formula  space group  case  method  remark  result
monoclinic ZrO2  P21/c  Ge on Zr's site, in its lowest form at each charge  DD-r²SCAN  not checked against measurements  lowest eigenvalue of the elastic dipole tensor in charge state -2, with the Fermi level at the VBM (positive for lattice expansion) 8.2 eV; middle principal elastic dipole moment at charge -2, Fermi level at VBM (sign convention: positive expands the crystal) 10.2 eV; largest principal elastic dipole component, q = -2, Fermi level referenced to and set at the VBM (positive sign for lattice dilation) 19.5 eV
beta-Si3N4  P63/m  C on Si's site next to P on Si's site, in its lowest form at each charge  HSE06  the supercell may bias an open shell's anisotropy; not checked against measurements  P$_{min}$ (q = 0), lowest principal value of the elastic dipole tensor P$_{ij}$ (P > 0 for expansion) -19.4 eV; median of the three elastic dipole tensor eigenvalues for the defect with charge 0 (positive when the crystal tends to expand) -15.8 eV; largest principal value of the elastic dipole tensor in charge state 0 (positive for lattice expansion) 0.4 eV
monoclinic gallia  -  Ge–H complex (Ge$_{Ga}$–H$_{i}$), global-minimum configuration found for each charge state  HSE06  the pair may not be bound; not checked against measurements  lowest eigenvalue of the elastic dipole tensor in charge state +2, with the Fermi level at the VBM (positive for lattice expansion) -1.4 eV; middle principal elastic dipole moment at charge +2, Fermi level at VBM (sign convention: positive expands the crystal) 2.9 eV; largest principal elastic dipole component, q = +2, Fermi level referenced to and set at the VBM (positive sign for lattice dilation) 5.0 eV
diamond cubic silicon  No. 227  Be at a substitutional site (BeSi), global-minimum configuration found for each charge state  DD-r²SCAN  the spin is unsure  P$_{min}$ (q = 0), lowest principal value of the elastic dipole tensor P$_{ij}$ (P > 0 for expansion) -6.2 eV; median of the three elastic dipole tensor eigenvalues for the defect with charge 0 (positive when the crystal tends to expand) -6.2 eV; largest principal value of the elastic dipole tensor in charge state 0 (positive for lattice expansion) 1.6 eV
monoclinic IGZO  No. 10  Co dopant on a Ga site (CoGa), ordered-cation model, ground-state structure for each q  HSE06  the supercell may bias an open shell's anisotropy; not checked against measurements  P$_{min}$ (q = 0), lowest principal value of the elastic dipole tensor P$_{ij}$ (P > 0 for expansion) -0.5 eV; median of the three elastic dipole tensor eigenvalues for the defect with charge 0 (positive when the crystal tends to expand) 0.2 eV; largest principal value of the elastic dipole tensor in charge state 0 (positive for lattice expansion) 0.9 eV
monoclinic HfO2  P21/c  Al on Hf's site next to N on O's site, in its lowest form at each charge  r2SCAN  the pair may not be bound; not checked against measurements  lowest eigenvalue of the elastic dipole tensor in charge state -2, with the Fermi level at the VBM (positive for lattice expansion) -12.7 eV; middle principal elastic dipole moment at charge -2, Fermi level at VBM (sign convention: positive expands the crystal) -0.1 eV; largest principal elastic dipole component, q = -2, Fermi level referenced to and set at the VBM (positive sign for lattice dilation) 6.2 eV
MnP-type nickel monosilicide  No. 62  Al dopant on a Si site (AlSi)  PBEsol  not checked against measurements  lowest principal value of the force dipole tensor (positive when it dilates the crystal) 1.4 eV; P$_2$, elastic dipole tensor eigenvalue with P$_1$ ≤ P$_2$ ≤ P$_3$ (positive for expansion) 2.1 eV; largest principal value of the elastic dipole tensor (positive for lattice expansion) 2.2 eV
zinc-blende SiGe  -  Au interstitial (Au$_{i}$), ordered phase of the alloy, lowest-energy point on the hopping path  r2SCAN  a rival form or path lies close; not checked against measurements  lowest eigenvalue of the elastic dipole tensor in charge state -1, with the Fermi level at the VBM (positive for lattice expansion) 6.2 eV; middle principal elastic dipole moment at charge -1, Fermi level at VBM (sign convention: positive expands the crystal) 6.2 eV; largest principal elastic dipole component, q = -1, Fermi level referenced to and set at the VBM (positive sign for lattice dilation) 16.7 eV
hexagonal close-packed titanium  -  Ta at a substitutional site (TaTi)  PBEsol  this method missed its lab check  lowest principal value of the force dipole tensor (positive when it dilates the crystal) 0.6 eV; P$_2$, elastic dipole tensor eigenvalue with P$_1$ ≤ P$_2$ ≤ P$_3$ (positive for expansion) 0.6 eV; largest principal value of the elastic dipole tensor (positive for lattice expansion) 1.9 eV
wurtzite aluminum nitride  No. 186  Ge–H complex (Ge$_{Al}$–H$_{i}$), global-minimum configuration found for each charge state  DD-r²SCAN  the pair may not be bound; not checked against measurements  lowest eigenvalue of the elastic dipole tensor in charge state +2, with the Fermi level at the VBM (positive for lattice expansion) 0.8 eV; middle principal elastic dipole moment at charge +2, Fermi level at VBM (sign convention: positive expands the crystal) 0.8 eV; largest principal elastic dipole component, q = +2, Fermi level referenced to and set at the VBM (positive sign for lattice dilation) 21.3 eV
A-lanthanum(III) oxide  -  P interstitial (P$_{i}$), lowest-energy state along the hop path  HSE06  not checked against measurements  lowest eigenvalue of the elastic dipole tensor in charge state -1, with the Fermi level at the VBM (positive for lattice expansion) 19.1 eV; middle principal elastic dipole moment at charge -1, Fermi level at VBM (sign convention: positive expands the crystal) 25.7 eV; largest principal elastic dipole component, q = -1, Fermi level referenced to and set at the VBM (positive sign for lattice dilation) 25.7 eV
4H-silicon carbide  -  P–P complex (PC–PSi), global-minimum configuration found for each charge state  r2SCAN  not checked against measurements  P$_{min}$ (q = 0), lowest principal value of the elastic dipole tensor P$_{ij}$ (P > 0 for expansion) 13.3 eV; median of the three elastic dipole tensor eigenvalues for the defect with charge 0 (positive when the crystal tends to expand) 14.5 eV; largest principal value of the elastic dipole tensor in charge state 0 (positive for lattice expansion) 19.4 eV
alpha-quartz silicon dioxide  No. 154  B–B complex (BSi–BSi), global-minimum configuration found for each charge state  HSE06  the pair may not be bound; not checked against measurements  lowest eigenvalue of the elastic dipole tensor in charge state -2, with the Fermi level at the VBM (positive for lattice expansion) -8.5 eV; middle principal elastic dipole moment at charge -2, Fermi level at VBM (sign convention: positive expands the crystal) -7.1 eV; largest principal elastic dipole component, q = -2, Fermi level referenced to and set at the VBM (positive sign for lattice dilation) -3.6 eV
tetragonal germanium oxide  -  Al interstitial (Al$_{i}$), lowest-energy state along the hop path  HSE06  not checked against measurements  lowest eigenvalue of the elastic dipole tensor in charge state +3, with the Fermi level at the VBM (positive for lattice expansion) 8.7 eV; middle principal elastic dipole moment at charge +3, Fermi level at VBM (sign convention: positive expands the crystal) 20.1 eV; largest principal elastic dipole component, q = +3, Fermi level referenced to and set at the VBM (positive sign for lattice dilation) 35.4 eV
anatase titania  -  F–Mg complex (FO–MgTi), global-minimum configuration found for each charge state  DD-r²SCAN  not checked against measurements  lowest eigenvalue of the elastic dipole tensor in charge state -1, with the Fermi level at the VBM (positive for lattice expansion) 2.2 eV; middle principal elastic dipole moment at charge -1, Fermi level at VBM (sign convention: positive expands the crystal) 6.6 eV; largest principal elastic dipole component, q = -1, Fermi level referenced to and set at the VBM (positive sign for lattice dilation) 9.9 eV
L12 scandium trialuminide  -  Ir dopant on a Sc site (IrSc)  RPBE  not checked against measurements  lowest principal value of the force dipole tensor (positive when it dilates the crystal) -3.1 eV; P$_2$, elastic dipole tensor eigenvalue with P$_1$ ≤ P$_2$ ≤ P$_3$ (positive for expansion) -3.1 eV; largest principal value of the elastic dipole tensor (positive for lattice expansion) 3.3 eV
cubic diamond (carbon)  -  Si-vacancy complex (SiC–VC), global-minimum configuration found for each charge state  r2SCAN  -  P$_{min}$ (q = 0), lowest principal value of the elastic dipole tensor P$_{ij}$ (P > 0 for expansion) -19.3 eV; median of the three elastic dipole tensor eigenvalues for the defect with charge 0 (positive when the crystal tends to expand) 23.0 eV; largest principal value of the elastic dipole tensor in charge state 0 (positive for lattice expansion) 23.0 eV
germanium-I  -  P–P complex (PGe–PGe), global-minimum configuration found for each charge state  DD-r²SCAN  -  P$_{min}$ (q = 0), lowest principal value of the elastic dipole tensor P$_{ij}$ (P > 0 for expansion) -6.8 eV; median of the three elastic dipole tensor eigenvalues for the defect with charge 0 (positive when the crystal tends to expand) -6.8 eV; largest principal value of the elastic dipole tensor in charge state 0 (positive for lattice expansion) 12.7 eV
α-aluminium oxide  -  Hg dopant on an Al site (HgAl), global-minimum configuration found for each charge state  HSE06  the supercell may bias an open shell's anisotropy; not checked against measurements  lowest eigenvalue of the elastic dipole tensor in charge state +1, with the Fermi level at the VBM (positive for lattice expansion) 17.2 eV; middle principal elastic dipole moment at charge +1, Fermi level at VBM (sign convention: positive expands the crystal) 17.2 eV; largest principal elastic dipole component, q = +1, Fermi level referenced to and set at the VBM (positive sign for lattice dilation) 22.5 eV
cubic boron nitride  No. 216  H interstitial (H$_{i}$), lowest-energy state along the hop path  PBEsol  not checked against measurements  lowest eigenvalue of the elastic dipole tensor in charge state +1, with the Fermi level at the VBM (positive for lattice expansion) 3.6 eV; middle principal elastic dipole moment at charge +1, Fermi level at VBM (sign convention: positive expands the crystal) 5.9 eV; largest principal elastic dipole component, q = +1, Fermi level referenced to and set at the VBM (positive sign for lattice dilation) 19.1 eV
rock-salt magnesia  -  Ti–vacancy complex (TiMg–VMg), lowest-energy state along the hop path  r2SCAN  not checked against measurements  P$_{min}$ (q = 0), lowest principal value of the elastic dipole tensor P$_{ij}$ (P > 0 for expansion) -0.5 eV; median of the three elastic dipole tensor eigenvalues for the defect with charge 0 (positive when the crystal tends to expand) 0.9 eV; largest principal value of the elastic dipole tensor in charge state 0 (positive for lattice expansion) 2.2 eV
bixbyite In2O3  Ia-3  Al on In's site next to N on O's site, in its lowest form at each charge  r2SCAN  not checked against measurements  lowest eigenvalue of the elastic dipole tensor in charge state +1, with the Fermi level at the VBM (positive for lattice expansion) -14.0 eV; middle principal elastic dipole moment at charge +1, Fermi level at VBM (sign convention: positive expands the crystal) -8.2 eV; largest principal elastic dipole component, q = +1, Fermi level referenced to and set at the VBM (positive sign for lattice dilation) -4.9 eV
wurtzite gallium(III) nitride  No. 186  Ag interstitial (Ag$_{i}$), lowest-energy state along the hop path  r2SCAN  a rival form or path lies close; not checked against measurements  lowest eigenvalue of the elastic dipole tensor in charge state +1, with the Fermi level at the VBM (positive for lattice expansion) 22.2 eV; middle principal elastic dipole moment at charge +1, Fermi level at VBM (sign convention: positive expands the crystal) 23.7 eV; largest principal elastic dipole component, q = +1, Fermi level referenced to and set at the VBM (positive sign for lattice dilation) 27.3 eV
epsilon-cobalt monosilicide  -  Ge dopant on a Co site (GeCo)  PBEsol  not checked against measurements  lowest principal value of the force dipole tensor (positive when it dilates the crystal) 11.5 eV; P$_2$, elastic dipole tensor eigenvalue with P$_1$ ≤ P$_2$ ≤ P$_3$ (positive for expansion) 11.5 eV; largest principal value of the elastic dipole tensor (positive for lattice expansion) 15.1 eV